Calculated properties

Calculations on HfVO4 (space group Cmmm) with WC (remark: doubtful) yield a mean density of states in a window of roughly ±0.4 eV centred on EF of 0.428 states/eV per atom and a spin polarization around the Fermi energy of 99.00 %.